Calculated properties

crystal & space group & method & crystallographic density Dx [g/cm3] & mean nearest-neighbor separation [Å] & lattice parameter along the a axis [Å] & cell length c [Å] & mean distance d_avg of the 12 nearest atoms from the Cu site [Å] \\
\hline
CuNi & P4/nmm & DFT-PBE & 8.905 & 2.491 & 2.522 & 7.166 & 2.546 \\